DFT results

Compound  Space group  Case  Functional  Remark  Density of states within about 0.2 eV of the Fermi level [states/eV per atom]
LaAuGe  P63mc, no. 186  (11-20) slab, 6.7 Å thick film  WC  -  0.556
eta-AuSn4  Ccce, no. 68  -  PBEsol  doubtful  0.448